First-principles data

With ωB97M-V/SMD//B3LYP-D4, we obtain for the transition state for aqueous cleavage of the Ge-Se bond in the GeH<sub>2</sub>(OH)-SeGeH<sub>3</sub> cluster model of GeSe by OH⁻ (3 further explicit waters, etchant at 1 mol/L, direct path with no adduct; at this point: Ge-O forms, Ge-Se breaks and H transfer) a Ge-Se Wiberg bond order (bond to the leaving group) of 0.74, an intrinsic atomic orbital charge on the central Ge of 0.92 e, an intrinsic atomic orbital charge on the leaving Se of -0.54 e and a Ge-O Wiberg bond order (forming bond) of 0.27.